Calculated properties

Compound, Method, Result
Σ = 13 (320) boundary in molybdenum, PET-MAD (a learned potential), grain boundary formation energy 1.683 J/m^2; excess free volume 0.151 angstrom
CO elimination from F2(H3SiO)Si–OCF, MP2 (PySCF), energy of reaction -2.569 eV
oxygen on -4.9%-strained Re_ML/Ir/Pd(111), the mean of r2SCAN and BEEF-vdW, O adsorption energy at 1/4 ML coverage -3.07 eV; O adsorption energy (θ = 1/4 → 1/2 ML) -2.99 eV; differential O adsorption energy from 1/2 to 1 ML -2.71 eV; work function change at 1/4 ML 0.06 eV; frequency of the oxygen vibration normal to the surface at 1/4 ML coverage 569 cm^-1; energy change on swapping the surface and subsurface layers under oxygen 0.62 eV/atom
"substitutional aluminum dopant at the a-Ti0.50(Si,Ge)0.50-on-Si0.5Ge0.5 contact (wide sample 3, atomic layer 3, Si site 1, neighbouring atoms: 1 Ge and 3 Si)", "HSE06 (our DFT code, unrelaxed)", segregation energy ΔE_seg vs. bulk -0.31 eV; shift in the Schottky barrier for electrons 0.263 eV
"S atom diffusing along Si(0)–Si(II)–O at the model B (001) Si–SiO2 interface (entry 45, 2.33 Å Si–Si bond, 149° Si–O–Si angle)", "r2SCAN (VASP, on a learned potential's structure)", E_mig 2.92 eV
"Sb-doped a-Co0.50Si0.50/Si contact (sample 2, dopant on Si site 4 in plane 3, with 4 Si neighbors)", HSE06 + SOC, segregation energy ΔE_seg vs. bulk -0.92 eV; shift in the Schottky barrier for electrons -0.740 eV
"substitutional selenium dopant at the a-Ti0.50(Si,Ge)0.50-on-Si0.5Ge0.5 contact (wide sample 1, atomic layer 1, Si site 1, neighbouring atoms: 2 Ge and 2 Si)", HSE06 + SOC, segregation energy ΔE_seg vs. bulk -2.16 eV; shift in the Schottky barrier for electrons -0.112 eV
"Sn-doped a-Ti0.33Si0.67/Si contact (sample 4, dopant on Si site 2 in plane 2, with 4 Si neighbors)", r²SCAN, dopant-induced volume change 5.61 Å3; residual energy after dopant removal 0.00036 eV; magnitude of the residual volume change after removing the dopant 0.056 Å3
"Se-doped a-Ni0.50Si0.50/Si contact (sample 4, dopant on Si site 2 in plane 2, with 4 Si neighbors)", HSE06 + SOC, segregation energy ΔE_seg vs. bulk -1.65 eV; shift in the Schottky barrier for electrons -0.651 eV
"Ga_Si defect coordinated to 2 Ge and 2 Si at site 2 in plane 2 of Si0.5Ge0.5/a-Ti0.50(Si,Ge)0.50 junction sample 3", a tunnelling model on HSE06 + SOC, log10 of the specific contact resistance in Ω cm² -9.00
oxygen on Hf(0001), "BEEF-vdW (VASP, cutoff ev: 600, free layers: 2, k points: 12, layers: 4, spin orbit: False)", O adsorption energy at 1/4 ML coverage -5.99 eV; frequency of the oxygen vibration normal to the surface at 1/4 ML coverage 427 cm^-1
"P hopping along Si⁴⁺-O-Si⁴⁺ in amorphous SiO2, model A (across 28: Si-O-Si 140°)", HSE, formation energy E_f relative to the atom in bulk crystalline Si 3.76 eV; energy difference for the hop (final minus initial) 0.240 eV; E_mig 1.01 eV
Si jump around site 16 (Si-O-Si bond angles of 140° and 162°) along O-Si⁴⁺-O in Si(001)/SiO2 interface model A, "HSE06 (CP2K, on relaxed structures)", formation energy E_f relative to the atom in bulk crystalline Si 2.72 eV; energy difference for the hop (final minus initial) 1.14 eV
a (11-23) grain boundary in Ru with P in hole 2 and S for its tight atom, r²SCAN, excess free volume 0.999 angstrom; specific resistance 0.901 fΩ m²
Σ17(410) copper grain boundary with carbon replacing the host atom at the compact site, "LDA (CP2K, on a learned potential's structure, mesh ang: 28, transmission mesh ang: 130)", specific resistance 0.498 fΩ m²
"B for Ge in the film (site 6, with 7 Ti, 1 Ge and 1 Si as neighbours) at a contact of amorphous Ti0.50(Si,Ge)0.50 on Si0.5Ge0.5, sample 4", HSE06 + SOC, segregation energy ΔE_seg vs. bulk -0.39 eV; shift in the Schottky barrier for electrons 0.150 eV
O adsorbed on monolayer Tc on Au(111) under -0.5% strain, HSE06 (our DFT code), O adsorption energy at 1/4 ML coverage -4.70 eV; O adsorption energy (θ = 1/4 → 1/2 ML) -4.11 eV; work function change at 1/4 ML -0.63 eV
"B hopping along Si⁰-Si³⁺-S(for O) at a Si(110)/SiO2 interface, model A (entry 1: Si-Si 2.33 Å, Si-O-Si 125°) at -3.0% strain with charge +1", HSE, energy difference for the hop (final minus initial) -0.470 eV
O adsorbed on monolayer Pt on Ir(111) under +2.7% strain, the mean of r2SCAN and BEEF-vdW, O adsorption energy at 1/4 ML coverage -0.84 eV; O adsorption energy (θ = 1/4 → 1/2 ML) -0.42 eV; energy change on swapping the surface and subsurface layers under oxygen -0.030 eV/atom
O adsorbed on monolayer Os on Ru(0001), the mean of r2SCAN and BEEF-vdW, O adsorption energy at 1/4 ML coverage -2.49 eV; frequency of the oxygen vibration normal to the surface at 1/4 ML coverage 518 cm^-1; energy change on swapping the surface and subsurface layers under oxygen -0.17 eV/atom
"Sb for Si in the film (site 1, with 1 Ti and 3 Si as neighbours) at a contact of amorphous Ti0.50Si0.50 on Si, sample 4", HSE06 + SOC, segregation energy ΔE_seg vs. bulk -0.82 eV; shift in the Schottky barrier for electrons 0.045 eV
form II of the (10-13) grain boundary in Ru, "LDA (CP2K, unrelaxed, basis: double-ζ polarised, mesh ang: 28, reach ang: 12, transmission mesh ang: 130)", specific resistance 0.512 fΩ m²
ruthenium (10-13) grain boundary co-doped with oxygen (interstitial site 1) and nitrogen (tight substitutional site), r²SCAN, excess free volume 0.805 angstrom; specific resistance 0.671 fΩ m²
"H migration in charge state +1 along the Si⁰–Si²⁺–O path at the Si(001)/SiO2 interface (model A, entry 20, Si–Si bond length 2.36 Å, Si–O–Si bond angle 139°)", "HSE06 (VASP, on relaxed structures, cutoff ev: 550, fock grid: Normal, force limit: 0.02, mesh: 3)", E_mig 0.97 eV
HF + F3Si-OH reaction, CCSD(T) at the basis limit, activation energy 0.856 eV; energy of reaction -0.317 eV
the insertion of In(CH3) into H3Si-SiH3, HSE06 (Psi4), singlet-triplet energy difference of the attacking reactant 181.40 kJ mol⁻¹
oxygen on a monolayer of Tc on Rh on Re(0001), "r2SCAN (VASP, free layers: 2, k points: 18, layers: 4, spin orbit: False, vacuum ang: 18)", O adsorption energy at 1/4 ML coverage -4.10 eV; work function change at 1/4 ML -0.03 eV
"As for Ge in the film (site 8, with 6 Ti and 1 Ge as neighbours) at a contact of amorphous Ti0.50(Si,Ge)0.50 on Si0.5Ge0.5, sample 9", r²SCAN, dopant-induced volume change 2.88 Å3; residual energy after dopant removal 2e-05 eV; magnitude of the residual volume change after removing the dopant 0.55 Å3
O-segregated Σ13(134) molybdenum grain boundary (interstitial position 1), "r2SCAN (VASP, on a learned potential's structure, coarse mesh)", grain boundary segregation energy per defect -2.47 eV
Σ = 5 (210) CSL boundary in Cu containing one tight-site vacancy per 2-fold cell, "LDA (CP2K, on a learned potential's structure, mesh ang: 28, transmission mesh ang: 130)", specific resistance 0.176 fΩ m²
COF2 elimination from (H3C)3Si–OCF3, "CCSD(T) (PySCF, jul-cc-pV(D+d)Z)", activation energy 1.414 eV
O2 on Ru_ML/Tc(0001) (θO = 1/4 ML), the mean of r2SCAN and BEEF-vdW, activation energy for O2 dissociation 0.00 eV; dissociative chemisorption energy ΔE_diss of O2 -4.17 eV; work function before O2 adsorption 5.12 eV